DFT results

| crystal | space group | system | theory | remark | largest atomic spin magnetic moment [μB] | measured |
|---|---|---|---|---|---|---|
| perovskite potassium trifluoroferrate(II) | - | oxygen incorporated on the fluorine sublattice, 4.17% O doping | PBEsol | doubtful: the result may have an error that comes from the set-up or the analysis | 3.566 | - |
| MnCoSe$_{2}$ | P$\bar{4}$m2, no. 115 | two-dimensional (2D) nanosheet, 2-layer slab | HSE06 | doubtful | 4.087 | - |
| Mn$_{3}$Pt$_{12}$Ga | P4/mmm, no. 123 | - | mTASK | - | 4.373 | - |
| copper(II) tantalate (CuTa$_{2}$O$_{6}$) | P$\bar{1}$, no. 2 | (001) face, t$_{film}$ = 5.9 Å | HSE06 | not the ground state | 0.784 | - |
| ScInS3 | - | neutral Sc vacancy in a sheet, 20-atom cell | BLYP | doubtful: the cell, or its vacuum, may be too small for this result | 0.442 | - |
| Mg6VZnO8 | P4/mmm | - | r2SCAN+D3(BJ)-ATM | - | 2.358 | - |
| Cs$_{4}$CdFeF$_{8}$ | Cmmm, no. 65 | - | PBEsol+U | - | 3.791 | - |
| HfVO4 | - | (001) film, about 10 Å thick ({110} on the underlying tetragonal axes), with Se for the outermost O | HSE06 | - | 1.593 | - |
| SrCrF4 | I4/mcm | - | revTPSS | - | 3.677 | - |
| Co3PtNi2 | P3m1 | (11-20) surface, 6.4 Å film | HSEsol | - | 2.333 | - |
| Cs$_{4}$CrSe$_{4}$ | I$\bar{4}$2m, no. 121 | - | HSE06 | - | 2.501 | - |
| Cs$_{2}$InCrI$_{2}$Cl$_{4}$ | I4/mmm, no. 139 | - | HISS | - | 2.992 | - |
| ZrFeCo$_{4}$ | F$\bar{4}$3m, no. 216 | - | MS-PBEl | - | 3.014 | - |
| Cs$_{2}$RhF$_{4}$Cl$_{2}$ | I4/mmm, no. 139 | - | r2SCAN+D3(BJ) | - | 0.665 | - |
| huntite-type DyAl$_{3}$B$_{4}$O$_{12}$ | - | - | PBEsol | - | 4.844 | - |
| CoAg$_{2}$Cu | P3m1, no. 156 | cadmium incorporated on the copper sublattice (next to 3 Ag, 3 Co and 6 Cu), 8.33% Cd doping | SOGGA | - | 1.811 | - |
| rhombohedral holmium oxide fluoride | - | - | TASK | - | 3.870 | - |
| MnAu$_{3}$ (0001) surface | P6$_{3}$/mmc, no. 194 | t$_{film}$ = 7.0 Å | optPBE-vdW | not the ground state | 4.134 | - |
| Mn$_{2}$GeI$_{6}$ | - | two-dimensional (2D) nanosheet | r2SCAN+rVV10 | - | 4.645 | - |
| Mg$_{3}$MoO$_{6}$ | R$\bar{3}$, no. 148 | neutral hydrogen interstitial defect, supercell size: 40 atoms | r²SCAN | doubtful: differences from other cells or methods may come from unequal k-meshes, smearings or other settings | 0.509 | - |
| PtFeO2 | - | (11-20) film, about 8 Å thick (on the ordered crystal's own axes), with Ni for the outermost Fe | HSE03 | - | 2.243 | - |
| Rb$_{2}$P$_{2}$MnS$_{6}$ | P2$_{1}$/c, no. 14 | - | HSE06 | - | 4.595 | - |
| ferrosoferric oxide (Fe$_{3}$O$_{4}$) | Amm2, no. 38 | - | HSEsol | - | 3.963 | Fe3O4 (Fd-3m): ordered moment 3.82 μB (for Fe, A site, polarized neutron diffraction) |
| Ba$_{2}$OsHO$_{6}$ | Cm, no. 8 | - | PBEsol | not the ground state; doubtful: the moment doesn't fit the electron count, so bands are partly filled on this k-mesh | 0.402 | - |
| Rb2KTeH | P4/mmm | As substituting for Te, 1 in 8 | optB86b-vdW | doubtful: differences from other cells or methods may come from unequal k-meshes, smearings or other settings | 0.321 | - |
| Cu$_{2}$MnSiSe$_{4}$ | I$\bar{4}$2m, no. 121 | - | r²SCAN | - | 4.423 | - |
| aluminium thiophosphate (AlPS$_{4}$) | C2/m, no. 12 | neutral phosphorus interstitial, supercell size: 48 atoms | PBEsol+D3(BJ) | doubtful: the result may have an error that comes from the set-up or the analysis | 0.197 | - |
| VHf$_{2}$Se$_{4}$S$_{2}$ | C2/m, no. 12 | - | HSE06 | - | 1.144 | - |
| Ba$_{4}$Bi$_{2}$O | P2$_{1}$/m, no. 11 | neutral bismuth vacancy (8-fold site), supercell size: 28 atoms | r²SCAN | doubtful: the result may have an error that comes from the set-up or the analysis | 0.023 | - |
| LaYO$_{2}$Te | I4mm, no. 107 | arsenic incorporated on the tellurium sublattice, substitution level 1/5 | r²SCAN | doubtful | 0.484 | - |
| Sc4CoNi3 | P4/mmm | (110) surface, 11.0 Å film | WC | - | 0.003 | - |
| VSnS4 | C2/m | sheet, 2 layers | HSE06+D3(BJ) | doubtful: the cells may be in different spin or electronic states, so their differences needn't come from the stated change | 1.118 | - |